DFT results

| crystal | symmetry | case | theory | remark | substitutional energy [eV] |
|---|---|---|---|---|---|
| W3MoS7Te | P3m1 | Bi substituting for Te, 1 in 4 | mBEEF | doubtful: it includes the strain energy of another functional's geometry | 1.4 |
| BaCu₄Se₃ | Cmcm | substitutional Cl impurity at the Se site (Cl_{Se}) (6-fold site), site fraction 1/12 | HSE06 | doubtful: it includes the strain energy of another functional's geometry | 0.7 |
| Mg3Pb3P2TeO14 | P321 | As substituting for P, 1 in 4 | HSE06 | doubtful: it includes the strain energy of another functional's geometry | 4.3 |
| D022 TaAl3 | I4/mmm | Ir substituting for Ta, 1 in 9 | r²SCAN | - | 0.2 |
| Ba₄Ir₂O₉ | P-3m1 | substitutional Cl impurity at the O site (Cl_{O}) (5-fold site), site fraction 1/18 | r²SCAN | - | 0.5 |
| Ti5Si3 | P63/mcm | Ag substituting for Ti (8-fold site), 1 in 30 | LDA | doubtful: it includes the strain energy of another functional's geometry | 2.4 |
| CaV4O10 | Pm | Cr substituting for V (site 2 of 4), 1 in 8 | HSE06 | doubtful: it includes the strain energy of another functional's geometry | 2.9 |
| Al5As3Sb2 | Cm | Te substituting for Sb (site 1 of 2), 1 in 6 | PBEsol | - | 0.3 |
| Co₃SiTa₂ | P6₃/mmc | substitutional Sb impurity at the Si site (Sb_{Si}), site fraction 1/6 | PBEsol | - | 2.2 |
| In5Ga3PAs7 | Pmm2 | Zn substituting for Ga (next to 3 As and 1 P), 1 in 6 | SevenNet-0 (machine-learned potential) | - | 0.2 |
| langasite-type Ba₃Ga₃NbO₁₄Si₂ | - | substitutional Sb impurity at the Si site (Sb_{Si}), site fraction 1/4 | HSE06 | doubtful: it includes the strain energy of another functional's geometry | 7.5 |
| silicon | P2₁/m | substitutional Ga (Ga_{Si}) (site 6 of 9), site fraction 1/36 | MACE-MPA-0 (machine-learned potential) | - | 0.3 |